DFT results

## bare monoclinic HfO2(-111), surface Hf atom (bonded to 6 O, and to F of the adsorbate; 1.3 Å below the adsorbate-free surface's top heavy atom; one of 2 alike) beside intact adsorbed BF3, coverage 0.76 per nm²
r2SCAN+rVV10 results
shortest bond length Hf-O: 2.08 Å
longest bond length Hf-O: 2.18 Å
bond length Hf-F (to the adsorbate): 2.23 Å